First-principles data

Compound, Space group, Functional, Colour CIELAB (L*), Colour CIELAB (a*), Colour CIELAB (b*), Colour CIELAB (C*)
La2Cu3Ga, Pmm2, r2SCAN, 80, 7, 11, 13
Y2Cu4Zn5, "Immm, orthorhombic", r2SCAN, 85, -2, 14, 14